{"formula": "CGeSZn", "sg": "No. 24", "xc": "DFT-PBEsol", "lattice constant a [Å]": 4.871, "b-axis length [Å]": 4.983, "cell parameter along the c axis [Å]": 10.15}